Computed values

Calculations on SbAs2P in P4mm, tetragonal with DFT-r2SCAN yield an absorption of a small sphere in water (400 to 700 nm) of 6.8 μm²/μm³ and an absorption of a small sphere in water (700 to 1350 nm) of 1.5 μm²/μm³.
With DFT-r2SCAN, we obtain for GaAu2Pd4 in P1, triclinic a mean Bader charge (Pd) of -0.10 e, a mean Bader charge (Au) of -0.15 e and a mean Bader charge (Ga) of 0.73 e.